Computed values

| Formula | Symmetry | Functional | Volume [Å³/atom] |
|---|---|---|---|
| cubic Rh₃Sb (rhodium antimonide) | Pm3̄m | r2SCAN meta-GGA | 15 |